Calculated properties

Calculations on [Ce(C2H7O7P2)(H2O)6]2+ (solvent: water) (square antiprismatic, doublet, ligand bound by 2 phosphoryl O, protonated at alcohol O and phosphoryl O ×3; ligand, in any protonation state: 1-hydroxyethane-1,1-diphosphonate) with ωB97M-V/SMD//B3LYP-D4 with no outer waters yield an intrinsic atomic orbital charge on Ce of 1.50 e, an intrinsic atomic orbital charge on the 1-hydroxyethane-1,1-diphosphonate ligand of -0.40 e, a mean intrinsic atomic orbital charge per water ligand of 0.15 e, an intrinsic atomic orbital charge on the most positive H of 0.451 e and a spin population on Ce of 1.00.